Simulation summary

| compound | symmetry | functional | optical dielectric constant ε$_∞$ calculated with HSE06 |
|---|---|---|---|
| lead zinc tantalum oxide (Pb$_3$ZnTa$_2$O$_9$) | Cm | HSE06, on the structure from r2SCAN | 5.30 |
| garnet-type Ca$_3$Ga$_2$Ge$_3$O$_{12}$ | - | HSE06, on the structure from r2SCAN | 3.35 |
| mercury phosphide (HgP$_2$) | P6$_3$/mmc | HSE06, on the structure from r2SCAN+rVV10 | 19.61 |